Simulation summary

HSE06 gives an Ag interstitial (Ag_i) in ordered Hf0.5Zr0.5O2 (space group P-1) (an ordered alloy) (remark: this charge state isn't settled) a nearest-neighbour distance dNN of Ag (neighbour: O), charge -2 of 2.15 angstrom.
r²SCAN gives Al-site Ag (Ag_Al) in MgAl2O4 spinel (remark: this charge state isn't settled) a nearest-neighbour distance dNN of Ag (neighbour: O), charge +1 of 2.00 angstrom and a displacement of Ag from the lattice site in charge state +1 of 0.01 angstrom.